Simulation summary

formula	system	theory	remark	result
amorphous InZnO_x (In/Zn = 2/1)	O atom (neighbours Zn at 2.05 Å (which has 4 O), In at 2.05 Å (5 O), Zn at 2.07 Å (4 O), In at 2.28 Å (5 O); 2.5 Å from the defect) at an O vacancy (charge +2; the missing O was bonded to 1 In and 3 Zn; nearest metals Zn at 2.0 Å, Zn at 2.0 Å, Zn at 2.3 Å, In at 2.7 Å and In at 3.3 Å)	LAK on r2SCAN geometries	such values missed their lab check; a learned potential made the glass; the sign means little, as η is near 1	NQCC C_Q for ¹⁷O -2.24 MHz; electric-field-gradient (EFG) asymmetry η 0.96
amorphous multicomponent oxide with In, Ga and Zn cations in a mole ratio of 1:1:4	Zn atom (bonded to 4 O; 3.24 Å from the defect) at an O vacancy holding one H (charge +1; as H on metal; the missing O was bonded to 1 Ga and 2 Zn; nearest metals Ga at 1.7 Å, Zn at 1.9 Å, Zn at 2.9 Å, Ga at 3.4 Å and Zn at 3.4 Å)	DFT-r2SCAN	not checked against measurements; a learned potential made the glass; without the cell's charged background, about 0.2 eV higher per unit of positive charge; with the core hole its sign may differ	initial-state chemical shift of the Zn 1s binding energy from its mean in the defect-free film 0.20 eV; defect-induced initial-state shift in the Zn 1s binding energy of the same atom -0.01 eV
amorphous SiO2 with 4.1 OH per nm²	reaction O-H* + SiH4 → O-SiH3* + H2 (first ligand exchange), 1.45 nm² cell	r2SCAN+rVV10	one patch of a glass that a learned potential made	d(H–H) at the TS (bond formed) 1.03 angstrom; transition-state interatomic distance of the Si–O bond made in the reaction 1.83 angstrom; transition-state interatomic distance of the H–O bond made in the reaction 1.37 angstrom; TS bond length of the shorter of the two O–H bonds that are cleaved 1.09 angstrom; TS bond length of the longer of the two O–H bonds that are cleaved 1.19 angstrom; TS bond length of the Si–H bond that is cleaved 1.71 angstrom
the reaction HCN* → CN* + H* on tetragonal WSi2(112)	-	non-spin-polarized r2SCAN+rVV10//rev-vdW-DF2 in VASP	the same calculation in rev-vdW-DF2 missed its lab check; these minima needn't be the lowest	forward reaction barrier relative to the local minimum directly before the TS 0.790 eV; activation energy for the back reaction from the local minimum just after the saddle point 1.217 eV
gas-phase EI fragmentation SiCl(NH<sub>2</sub>) + e⁻ → [Si(NH<sub>2</sub>)]⁺ + Cl + 2e⁻	-	r2SCAN-D4//ωB97X-D3(BJ)	not checked against measurements	thermochemical reaction threshold ΔE(0 K) 11.50 eV
one aluminum atom on an unsupported, defect-free monolayer of 1T-PtS<sub>2</sub>	-	r2SCAN+rVV10	not checked against measurements	barrier to cross the sheet from its most stable binding site 2.86 eV
hexagonal GaN	Ga-site Fe (Fe<sub>Ga</sub>), charge -1, spin 2, about Cs symmetry, nucleus: Ga with 4 N at 1.91 to 1.97 Å, 3.18 Å from the atom with the most spin, mean of 2 alike	r2SCAN on HSE06 geometries	the isotropic part lacks core polarization; in a test radical the isotropic part was over 25% off the all-electron value	isotropic hf interaction constant a of ⁶⁹Ga 4.05 MHz; b(⁶⁹Ga) (axial hf term, A∥ = a + 2b) 0.65 MHz
the reaction CH2C* → CHC* + H* on Si-terminated C54-TiSi2(111)	-	RPBE//rev-vdW-DF2	not checked against measurements	ΔE of reaction with adsorbates at infinite separation 0.53 eV
gas-phase EI fragmentation PbS<sub>2</sub> + e⁻ → [PbS]⁺ + S + 2e⁻	-	PBE0-D3(BJ)//ωB97X-D3(BJ)	not checked against measurements	thermochemical reaction threshold ΔE(0 K) 10.60 eV
amorphous In-Ga-Zn oxide (In:Ga:Zn = 5:1:3)	O atom (bonded to 1 In, 1 Ga and 2 Zn; 2.89 Å from the defect) at an O vacancy (charge 0; the missing O was bonded to 2 In and 2 Zn; nearest metals Zn at 1.7 Å, Zn at 1.8 Å, In at 2.4 Å, In at 2.7 Å and Zn at 2.7 Å)	DFT-r2SCAN	not checked against measurements; a learned potential made the glass; with the core hole its sign may differ	initial-state chemical shift of the O 1s binding energy from its mean in the defect-free film 0.36 eV; defect-induced initial-state shift in the O 1s binding energy of the same atom 0.11 eV
amorphous InGaZnO4 of low density (5.53 g/cm³)	O atom (bonded to 1 Ga and 3 Zn; 2.75 Å from the defect) at an O vacancy holding two H (charge +2; as one H on metal and a hydroxyl; the missing O was bonded to 2 In and 1 Zn; nearest metals In at 2.1 Å, In at 2.1 Å, Zn at 2.6 Å, Zn at 3.6 Å and Zn at 3.6 Å)	DFT-r2SCAN	not checked against measurements; a learned potential made the glass; without the cell's charged background, about 0.2 eV higher per unit of positive charge; with the core hole its sign may differ	initial-state chemical shift of the O 1s binding energy from its mean in the defect-free film 0.13 eV; defect-induced initial-state shift in the O 1s binding energy of the same atom 0.17 eV
h-BN-like ZnO with 4.17% Cd substitution on the cation sublattice, layers constrained to be planar	unstressed, disorder represented by a single Zn<sub>46</sub>Cd<sub>2</sub>O<sub>48</sub> quasirandom cell	r2SCAN+rVV10	not checked against measurements	cell length a 3.429 angstrom; cell parameter c 4.464 angstrom